## monoclinic CoTi2Zr2 in C2/m
DFT (r2SCAN) results
imaginary dielectric function ε2 (interband only) at 0.5 eV: 82
imaginary dielectric function ε2 (interband only) at 0.75 eV: 63
imaginary dielectric function ε2 (interband only) at 1 eV: 47
imaginary dielectric function ε2 (interband only) at 1.25 eV: 38
imaginary dielectric function ε2 (interband only) at 1.5 eV: 31
imaginary dielectric function ε2 (interband only) at 2 eV: 24

## tetragonal InZn8Cu4 in I4/mmm
DFT (r2SCAN) results
imaginary dielectric function ε2 (interband only) at 0.5 eV: 109
imaginary dielectric function ε2 (interband only) at 0.75 eV: 111
imaginary dielectric function ε2 (interband only) at 1 eV: 102
imaginary dielectric function ε2 (interband only) at 1.25 eV: 65
imaginary dielectric function ε2 (interband only) at 1.5 eV: 44
imaginary dielectric function ε2 (interband only) at 2 eV: 22